GGA-PBEsol predicts that Ni diffusion in bulk Rh (remark: the same calculation in r2SCAN missed its lab check) has an E$_{m}$ of the substitutional Ni–Rh vacancy pair of 1.74 eV.